DFT results

[r2SCAN with spin–orbit coupling] Ca6Pb2NH in Fm-3m: r2SCAN Eg w/ SOC = 0.53 eV
[r2SCAN with spin–orbit coupling] lithium lanthanum thorium nitride (LiLaTh2N4) in Cmcm: r2SCAN Eg w/ SOC = 0.64 eV